Within r2SCAN, yttrium platinum antimonide (YPtSb) in F-43m is found to have an electronic permittivity by r2SCAN of 17.91.
plumbous iodide (PbI2) in Pnnm was studied in r2SCAN, where its electronic permittivity by r2SCAN equals 6.00. Experimentally, PbI2 (P-3m1) has an electronic permittivity of 6.1 (in the basal plane, infrared reflectivity).